DFT results

formula & symmetry & case & functional & remark & result \\
\hline
Sc2S3 & R-3 & - & DFT (PBEsol) & without LO-TO splitting & highest-frequency Γ mode without LO–TO splitting 349 cm-1 \\
tetragonal ordered BeS0.5Se0.5 & P-4m2, #115 & at a pressure of 8 GPa & r2SCAN meta-GGA & - & cell parameter a 3.460 Å; c-axis length 4.887 Å; crystal density 3.664 g/cm^3; mean nearest-neighbor separation 2.099 Å; d_min(Be–first shell) 2.079 Å; maximum distance from Be to its first-shell neighbors 2.158 Å \\
rhombohedral TaNb2Au6 & R-3m, #166 & - & DFT (PBEsol) & - & electronic density of states near the Fermi level (within about 0.4 eV) 0.344 states/eV per atom; Voigt–Reuss–Hill shear modulus 76.14 GPa; E_VRH 203.8 GPa; largest normal-mode wavenumber at the simulation cell's Brillouin-zone center 189.7 cm-1; mixing enthalpy with respect to P6/mmm NbAu2 and P6/mmm TaAu2 -1.576 meV atom⁻¹; Hill-averaged Poisson ratio 0.339 \\
NaGeCl3 & R3c & +2.25% biaxial strain in the (0001) plane, other dimensions held & DFT (PBEsol) & - & total (electronic + ionic) dielectric constant 6.4 \\